Simulation summary

Calculations on the etch step (*N)SnF3 + HCl(g) → *NH + SnClF3(g) (HCl breaking the last Sn-N back bond; once the site has reacted with 2 HF; Sn in place of the reacting Si atom; the site also has a dative bond to *NH; the site also has a dative bond to *NH2) on β-Si3N4(0001) surface with 6.0 NH2 groups and 6.0 NH groups per nm² (1.50 nm² cell) with r2SCAN+rVV10 (remark: this method missed its lab check on barriers; a higher saddle may lie on the way; a proton is already shared or passed in the adsorbed state; the saddle covers only a later part of the step) yield an Ea (from the adsorbed state) of 1.26 eV.
Calculations on a monolayer of In2SeTe2 adopting the α-In2Se3 structure, layer sequence Te–In–Te–In–Se from top to bottom (the polar form is the one with its fourfold metal below, in a form with sixfold metals and the middle anion off-centre, on its own relaxed lattice) with r2SCAN+rVV10 (remark: not checked against measurements; rough, as the gap is nearly or fully closed) yield a total energy minus that of the polar structure of -16.01 meV per 5-atom cell.
With rev-vdW-DF2//r2SCAN+rVV10, we obtain for a neutral Sb atom on Si's site in bromine-passivated silicon (001) surface with 2×1 periodicity (2.36 nm² cell) (remark: r2SCAN+rVV10 missed its lab check) a ΔE_seg (L9 → L6), <0 favourable of 0.00 eV and a ΔE_seg (ninth layer to top layer, Br of that site removed as ½ Br2), negative if favourable of -0.09 eV.
With HSE06 ΔSCF on r2SCAN geometries, we obtain for a complex of an yttrium atom occupying a hafnium lattice site and a vacant oxygen site in monoclinic HfO2 (space group P21/c, No. 14) (charge -1, on the O site with 3 Hf at 2.04 to 2.14 Å, atom: O with 2 Hf at 1.99 to 2.09 Å and 1 Y at 2.16 Å, 2.2 Å from the defect) (remark: such values missed their lab check) an O 1s BE shift referenced to the same crystallographic site in the pristine host of -0.62 eV and an O 1s core-level shift with respect to the site-averaged pristine bulk value of -0.88 eV.
Calculations on an O atom (bonded to 3 In at 2.05 to 2.12 Å) in amorphous In2O3 (defect-free, quenched sample 6) with r2SCAN with semicore states (remark: such values missed their lab check; a learned potential made the glass) yield an electric quadrupole coupling constant C_Q of the O-17 nucleus of 4.06 MHz.
Calculations on a surface O atom (bonded to Si, and to Zr of the adsorbate; 0.1 Å above the adsorbate-free surface's top heavy atom) beside reacted ZrCp(NMe2)3 (turned into C11H24N3Zr (with H from the slab, on O)) on Si0.5Ge0.5(100) with Si–OH and Ge–H on every dimer, alternating sides along the dimer row (coverage 0.82 per nm²) with r2SCAN ΔSCF on r2SCAN+rVV10 geometries (remark: its lab check passed, but had no case like this; one random arrangement of the alloy; other products may be lower) yield a binding energy Eb of the oxygen 1s level with respect to the vacuum level of the surface without adsorbates (calibrated to one measured line) of 534.45 eV.
Calculations on an N vacancy with added F near the interface of Al2O3 on Al0.25Ga0.75N(0001) (1.5 Å into the Al0.25Ga0.75N from interface 1, the Ga face, (0001), of Al0.25Ga0.75N against Al2O3) with HISS (remark: one site in one model; a metastable level in HSE06; the same calculation in HSE06 missed its lab check) yield an energy of the +2/+1 transition level relative to the valence-band edge of Al0.25Ga0.75N of 3.31 eV and an energy of the +1/0 transition level relative to the valence-band edge of Al0.25Ga0.75N of 2.63 eV.
Calculations on a complex of a carbon atom occupying an arsenic lattice site and a gallium-on-arsenic antisite defect in zinc-blende GaAs (charge 0, spin 1/2, about Cs symmetry, nucleus: As with 4 Ga at 2.45 to 2.47 Å, 4.02 Å from the atom with the most spin, mean of 2 alike) with HSE06 (remark: probably depends on the cell's size) yield a Voronoi spin population of the atom of 0.062 electrons, an integrated s spin density inside the atomic PAW sphere of 0.002 electrons, a net p-electron spin within the atom's projector augmented-wave sphere of 0.034 electrons and a d-orbital spin population in the atom's PAW sphere of 0.001 electrons.
With r2SCAN+rVV10 on rev-vdW-DF2 geometries, we obtain for an ordered monolayer of the sulfonic acid C8H18O3S (R-SO3H → RSO3* + ½ H2, R = octyl) on bare (111)-oriented aluminum surface (4.84 molecules per nm², 1 per cell) (remark: not checked against measurements; a thicker slab binds a little more weakly) a reaction energy per molecule relative to the uncoated surface and gas-phase molecules (negative = favorable) of -2.65 eV.
Calculations on an O atom (bonded to 1 Ga and 2 Zn; 3.65 Å from the defect) at an O vacancy holding one H (charge +1; as H on metal; the missing O was bonded to 1 Ga and 2 Zn; nearest metals Ga at 1.8 Å, Zn at 1.9 Å, Zn at 2.6 Å, Zn at 3.4 Å and Ga at 3.4 Å) in amorphous Ga-Zn oxide (Ga:Zn = 1:2) with LAK on r2SCAN geometries (remark: such values missed their lab check; a learned potential made the glass) yield an electric quadrupole coupling constant C_Q of the O-17 nucleus of 4.80 MHz.
With LAK on r2SCAN geometries, we obtain for an In atom (bonded to 4 O and 1 H; to 5 O without the defect; 1.92 Å from the defect) at interstitial H (charge -1; as H on metal; nearest metals Ga at 1.7 Å, In at 1.9 Å, In at 2.3 Å, Zn at 3.2 Å and Ga at 3.5 Å) in amorphous indium gallium zinc oxide with an atomic ratio of In:Ga:Zn = 3:1:2 (remark: such values missed their lab check, which had only other elements; a learned potential made the glass; usually not the lowest form at this charge) a ¹¹⁵In nuclear quadrupole coupling constant (C_Q) of 169 MHz.
With r2SCAN on r2SCAN+rVV10 geometries, we obtain for a C atom (in C4H11N2Sb; bonded to 3 H and N; C-N 1.45 Å) of the adsorbed product of the step O-Sb(NMe2)2* + H → O-Sb(NMe2)(NMeCH2)* + H2 (earlier: Sb(NMe2)3 binds at O-H and loses NMe2 as HNMe2) on (101) face of alpha-cristobalite SiO2 carrying 4.9 hydroxyls per square nanometre as single silanols (coverage 0.61 per nm²) (remark: the product may have lower forms) a ground-state partial charge on C from Bader analysis of 0.35 e.